Formula & Case & Method & Remark & 200 °C forward rate constant, log10(k/s⁻¹) & 300 °C forward rate constant, log10(k/s⁻¹) & 400 °C forward rate constant, log10(k/s⁻¹) \\
\hline
surface reaction Rh(acac)3* -> Rh(CH3C(O)CHC(CH2)O)(acac)2* + H* on the (211) surface of Rh precovered with 10.1 H per nm² & 1.78 nm² cell, acac: acetylacetonate & harmonic transition-state theory on r2SCAN+rVV10//rev-vdW-DF2 & the same calculation in rev-vdW-DF2 missed its lab check on clean surfaces' barriers; the slab's lower magnetic state isn't used; may be too fast, as any rise to the separated fragments isn't counted & 7.9 & 8.7 & 9.4 \\